At the DD-PBE0 on HSE06 geometries level, a F-on-O substitution adjacent to the O vacancy in theta-Al2O3 (charge 0, spin 1/2, on the O site with 3 Al at a mean 1.83 Å and the O site with 3 Al at a mean 1.79 Å, about C1 symmetry, nucleus: F with 3 Al at 1.92 to 2.14 Å, part of the defect, 2.14 Å from the atom with the most spin) shows an isotropic ¹⁹F hyperfine coupling constant of 312 MHz, an anisotropic ¹⁹F hyperfine constant b (A∥ = a + 2b) of 22.5 MHz and a spin density integrated over the atom's Voronoi cell of 0.035 electrons.